Computed values

Task: estimate the PBE+D3(BJ) result for a neutral Br vacancy defect (VBr) (site 4 of 4) in ordered Hf0.5Zr0.5Br4 (P2, no. 3) (30 atoms per supercell, pure elements as reference).
Answer: defect formation energy 3.58 eV